Simulation summary

revPBE gives hexagonal Sb2Te [P-3m1] (+1% biaxial strain in the (0001) plane) (remark: doubtful) a density of states N(E) averaged over approximately E_F ± 0.2 eV of 0.080 states/eV per atom.

DFT (PBEsol) gives B₂NAs [R3m] (at the lattice parameters of B₂NP) a density of states N(E) averaged over approximately E_F ± 0.2 eV of 0.083 states/eV per atom.

DFT (PBEsol) predicts that Ag3SbAs2Cl2 [Fmm2] (at 3 GPa) (remark: doubtful) has a density of states N(E) averaged over approximately E_F ± 0.2 eV of 0.261 states/eV per atom.

DFT (PBEsol) gives SnTe [R-3m] (on the lattice of GeTe) (remark: doubtful) a density of states N(E) averaged over approximately E_F ± 0.2 eV of 0.124 states/eV per atom.

PBE+D3(BJ) gives cobalt(II) sulfide [P4/nmm] (at the lattice parameters of FeS) a density of states N(E) averaged over approximately E_F ± 0.2 eV of 0.849 states/eV per atom, a ⟨v_F⟩ of 2.944 10⁵ m/s, a spin polarization near E_F of 38.42 %, a maximum local spin moment of 0.361 μB, a Drude plasma energy ħω_p averaged over directions of 3.970 eV and an in-plane Drude plasma frequency of 4.745 eV.

DFT (PBEsol) gives intermetallic Cd₅Al₃ [Amm2] ((001)-plane biaxial strain: -1.5%, cell clamped out of plane) a density of states N(E) averaged over approximately E_F ± 0.2 eV of 0.352 states/eV per atom and an average in-plane stress (σ_xx + σ_yy)/2 (tensile > 0) of -2.866 GPa.

DFT (PBE) gives half-Heusler MgNiBi [F-43m] a density of states N(E) averaged over approximately E_F ± 0.2 eV of 0.493 states/eV per atom and a ⟨v_F⟩ of 6.527 10⁵ m/s.

DFT (PBEsol) predicts that iridium copper germanide (IrCuGe₂) [Pnnm] has a density of states N(E) averaged over approximately E_F ± 0.2 eV of 0.357 states/eV per atom.

WC predicts that niobium monoxide [Pm-3m] has a density of states N(E) averaged over approximately E_F ± 0.2 eV of 0.376 states/eV per atom.

DFT-LDA predicts that barium lanthanum zirconium oxide (BaLaZr₂O₆) [Fm-3m] (remark: doubtful) has a density of states N(E) averaged over approximately E_F ± 0.2 eV of 0.385 states/eV per atom.

DFT (PBE) predicts that titanium palladium nickel silicide (Ti₂PdNiSi₄) [Pm] (+2.4% [001] uniaxial strain) has a density of states N(E) averaged over approximately E_F ± 0.2 eV of 0.488 states/eV per atom.

DFT-LDA gives hcp Mg [P63/mmc] (+2.25% uniaxial strain along [11-20]) a density of states N(E) averaged over approximately E_F ± 0.2 eV of 0.406 states/eV per atom and a uniaxial stress (tension positive) of 0.364 GPa.